compound & space group & case & functional & remark & E$_{surf}$ [J m-2] & lab value \\
\hline
NbIr(101) & #123 & d$_{slab}$ = 6.9 Å & HSE06 hybrid DFT & doubtful: it includes the strain energy of another functional's geometry & 2.6 & - \\
Sc$_{5}$ZrIn$_{4}$(110) & #123 & d$_{slab}$ = 7.0 Å & HSE12s & doubtful: it includes the strain energy of another functional's geometry & 1.1 & - \\
alpha-cristobalite silicon dioxide(001) & - & d$_{slab}$ = 12.3 Å & SCAN & doubtful: it includes the strain energy of another functional's geometry & 2.2 & SiO2 (amorphous): mean surface energy = 0.26 J/m² (296 K, total surface energy, anhydrous, heat of solution) \\
ordered Cr$_{2}$In$_{0.5}$Al$_{0.5}$C(11$\bar{2}$0) & #187 & d$_{slab}$ = 4.3 Å & DFT (PBEsol) & - & 2.5 & - \\
YZnAsO(11$\bar{2}$0) & #166 & d$_{slab}$ = 3.9 Å & HSE06 hybrid DFT & - & 0.8 & - \\
ScTi$_{2}$Fe$_{3}$(110) & #123 & d$_{slab}$ = 12.5 Å & MACE-MPA-0 (machine-learned potential) & - & 2.0 & - \\
KPbBi & P63mc & (10-10) surface, 8.1 Å film & DFT (PBEsol) & - & 0.5 & - \\
NbRhCuIn & F-43m & (110) surface, 4.4 Å film & r2SCAN meta-GGA & - & 1.6 & - \\
TiWB$_{2}$(010) & #26 & d$_{slab}$ = 4.5 Å & MS-PBEl & doubtful: it includes the strain energy of another functional's geometry & 4.0 & - \\
WMo$_{2}$Ru$_{3}$(11$\bar{2}$0) & #187 & d$_{slab}$ = 8.2 Å & HSE06 hybrid DFT & doubtful: it includes the strain energy of another functional's geometry & 2.8 & - \\
Ti$_{2}$WRh(110) & #123 & d$_{slab}$ = 6.6 Å & r2SCAN meta-GGA & - & 2.7 & - \\
NbIr4Al5 & P4/mmm & (110) surface, 8.4 Å film & optB88-vdW & doubtful: it includes the strain energy of another functional's geometry & 2.0 & - \\
Hf$_{3}$Si$_{2}$(101) & #127 & d$_{slab}$ = 8.0 Å & HSE06 hybrid DFT & doubtful: it includes the strain energy of another functional's geometry & 2.5 & - \\
Ba2PtNi & R3m & (11-20) surface, 6.5 Å film & DFT (PBEsol) & - & 0.7 & - \\
RhPt$_{3}$(100) & #139 & d$_{slab}$ = 3.9 Å & r²SCAN+SOC & doubtful: it includes the strain energy of another functional's geometry & 2.2 & - \\
Cd$_{2}$OSe(100) & #62 & d$_{slab}$ = 15.0 Å & DFT (PBEsol) & - & 0.5 & - \\